{"compound": "α-cristobalite SiO2(101) slab terminated by 4.9 single Si–OH groups per nm² of surface", "system": "etch step (*O)3SiF + HF(g) → (*O)2SiF2 + *OH (HF breaking the Si-O back bond; biaxially strained by -2%), lateral cell size: 1.57 nm²", "method": "transition-state theory on HSE06-D3(BJ)//r2SCAN+rVV10 with a CCSD(T) cluster correction", "remark": "r2SCAN+rVV10 missed its lab check on barriers; a lower path may exist", "log10 of the rate of crossing the barrier in s⁻¹ (from the gas at 1 Torr, per free site, 25 °C)": -18.1, "log10 of the rate of crossing the barrier in s⁻¹ (from the gas at 1 Torr, per free site, 250 °C)": -9.3, "log10 of the rate of crossing the barrier in s⁻¹ (from the gas at 1 Torr, per free site, 600 °C)": -4.5, "log10 of the rate constant of crossing the barrier in s⁻¹ (from the adsorbed state, 25 °C)": -17.9, "log10 of the rate constant of crossing the barrier in s⁻¹ (from the adsorbed state, 250 °C)": -5.0, "log10 of the rate constant of crossing the barrier in s⁻¹ (from the adsorbed state, 600 °C)": 1.9}